amorphous multicomponent oxide with In, Ga and Zn cations in a mole ratio of 3:2:1, O atom (bonded to 2 In and 2 Ga; 3.60 Å from the defect) at interstitial H (charge -1; as H on metal; nearest metals In at 1.8 Å, Ga at 2.4 Å, Ga at 2.9 Å, In at 2.9 Å and Zn at 3.0 Å); LAK on r2SCAN geometries (remark: such values missed their lab check; a learned potential made the glass; usually not the lowest form at this charge); C_Q (e²qQ/h) of ¹⁷O -2.16 MHz
amorphous multicomponent oxide with In, Ga and Zn cations in a mole ratio of 1:2:1, O atom (bonded to 1 In and 2 Ga at 1.86 to 2.25 Å), undefected host, quenched structure no. 7; r2SCAN with semicore states (remark: such values missed their lab check; a learned potential made the glass); C_Q (e²qQ/h) of ¹⁷O 5.67 MHz
amorphous multicomponent oxide with In, Ga and Zn cations in a mole ratio of 3:1:1, O atom (bonded to 4 In; 3.53 Å from the defect) at interstitial H (charge +1; as a hydroxyl; nearest metals In at 2.5 Å, Ga at 2.6 Å, In at 2.7 Å, In at 2.7 Å and In at 2.7 Å); HSE06 on r2SCAN geometries (remark: such values missed their lab check; a learned potential made the glass); C_Q (e²qQ/h) of ¹⁷O -3.01 MHz
amorphous multicomponent oxide with In, Ga and Zn cations in a mole ratio of 5:1:3, O atom (bonded to 2 In and 2 Zn; 2.99 Å from the defect) at an O vacancy (charge 0; the missing O was bonded to 4 In; nearest metals In at 1.8 Å, In at 1.9 Å, In at 1.9 Å, In at 3.6 Å and In at 3.7 Å); r2SCAN (remark: such values missed their lab check; a learned potential made the glass); C_Q (e²qQ/h) of ¹⁷O 2.33 MHz; quadrupolar asymmetry 0.38